Simulation summary

Formula; System; Functional; Remark; Charge state stable throughout the band gap of amorphous InGaZn4O7 [e]
O vacancy in the vicinity of the a-InGaZn4O7/a-HfO2 interface; 0.8 Å into the amorphous HfO2 from interface 2, at a site bonded to 3 Hf; HISS; "one site in one model; shallow levels aren't counted; the defect moves or rebonds away from this site; a lower structure may be missing"; 2
an O vacancy near the interface of amorphous Al2O3 on amorphous InGaZn4O7; 1.3 Å into the amorphous Al2O3 from interface 2, at a site bonded to 2 Al + 1 In; TASK; "one site in one model; shallow levels aren't counted; includes a wider rearrangement of the stack; a lower structure may be missing"; 2